Computed values

With r2SCAN+rVV10, we obtain for a (100) slab in vacuum with 9 cation layers cleaved from bulk rock-salt AlN (space group Fm-3m) (unpassivated) (remark: not checked against measurements) a mean bond length of N bound to 5 cations (at the surface) of 2.02 Å and a mean Bader charge of N bound to 5 cations (at the surface) of -2.43 e.